DFT results

Calculations on SnAgBaNaS4 (space group I-4, tetragonal) with GGA-PBEsol yield a mean atomic volume of 24.9 Å3/atom. Calculations on the Ti-Ta-Mg compound TiTaMg2 (space group P4/mmm, tetragonal) with GGA-PBEsol yield a mean atomic volume of 18.6 Å3/atom. Calculations on the nickel aluminum arsenide Ni5AlAs (space group P4/mmm, tetragonal) with optB86b-vdW yield a mean atomic volume of 12.0 Å3/atom. Calculations on ZrSe2 (zirconium(IV) selenide) (space group R3m, rhombohedral) with LDA yield a mean atomic volume of 23.5 Å3/atom. With PET-MAD-S 1.6 (machine-learned potential), we obtain for the aluminum tungsten oxide Al2WO6 (space group P-31m, trigonal) (P = 5 GPa) a mean atomic volume of 9.1 Å3/atom. Calculations on BaCuZnAl (space group R3m) with HSE yield a mean atomic volume of 24.7 Å3/atom. Calculations on the zirconium cobalt phosphide ZrCo2P2 (space group P-3m1, trigonal) with MACE-MPA-0 (machine-learned potential) yield a mean atomic volume of 14.1 Å3/atom. With MS-B86bl, we obtain for the Li-Nb-Rh-In compound LiNbRhIn (space group F-43m, cubic) a mean atomic volume of 15.7 Å3/atom. Calculations on Ca2RhCuGa (space group Imm2) (at 1.5 GPa) with r²SCAN yield a mean atomic volume of 20.1 Å3/atom. With GGA-PBEsol, we obtain for the scandium titanium palladium nitride ScTi2PdN (space group I4/mcm, tetragonal) a mean atomic volume of 14.2 Å3/atom. Calculations on MgRbAsBr6 (space group P312, trigonal) with PET-OMat-S (machine-learned potential) yield a mean atomic volume of 36.6 Å3/atom. Calculations on Be2PN3 (space group Cmc21, orthorhombic) (P = 10 GPa) with GGA-PBEsol yield a mean atomic volume of 7.5 Å3/atom. Calculations on RbKAsOF5 (space group Imm2, orthorhombic) with r²SCAN yield a mean atomic volume of 16.5 Å3/atom. Calculations on Ga4NP2As (space group I-42m, tetragonal) with vdW-DF-cx yield a mean atomic volume of 18.1 Å3/atom. With HSE12s, we obtain for Ta2MoN3 (space group R32) a mean atomic volume of 10.3 Å3/atom. Calculations on the Pd-Pt-Sn compound Pd2PtSn (space group P4/mmm, tetragonal) (-4.5% (001) biaxial strain) with MACE-MPA-0 (machine-learned potential) yield a mean atomic volume of 16.1 Å3/atom.